Calculated properties

crystal & space group & system & method & remark & result \\
\hline
LiFeHfTiO6 & R3 & - & TASK & - & highest spin moment of any atom 4.225 μB \\
Ba2CaReO6 & Fm-3m & La substituting for Ba, 1 in 8 & DFT-r2SCAN & doubtful & ΔE_sub -0.19 eV \\
GaAl₃N₂P₂ & P3m1 & B on the Ga site (BGa), sublattice concentration 1/4 & DFT-r2SCAN & - & relative variation of the volume per atom 4.470 % \\
NbW₄Mo & P3m1 & (112̄0) surface, 4.5 Å thick & DFT-r2SCAN & - & average nearest-neighbor distance ⟨d_NN⟩ 2.603 Å; slab thickness between the outermost nuclei 2.425 Å; minimum distance between any two atoms 2.580 Å \\
InGa₃Al₂As₆ & P1 & Sn on the In site (SnIn), sublattice concentration 1/4 & optB86b-vdW & doubtful: it includes the strain energy of another functional's geometry & ΔE_sub 0.61 eV \\
MgTiPd₁₄ & P4/mmm & - & TM & - & near-Fermi-level density of states (DOS, window half-width ≈ 0.4 eV) 1.061 states/eV per atom \\
CaBe2Ge2-type SrPd₂Sb₂ & - & (100) surface, 13.9 Å thick & r2SCAN+SOC & doubtful: it includes the strain energy of another functional's geometry & specific surface energy 0.69 J/m2 \\
MnC2O6 & R-3 & sheet, 2 layers & rVV10 & - & electron effective mass 1.20 m_e \\